At the r²SCAN level, substitutional O on N sites at the (10-11) twin boundary of WC-type TaN (solute on the N site 3.4 Å away from the interface plane, boundary area of 0.90 nm² per solute atom) (remark: not checked against measurements) shows a bulk-to-segregation-site energy difference for the solute, substitutional in bulk TaN as reference (negative = exothermic segregation) of -0.26 eV.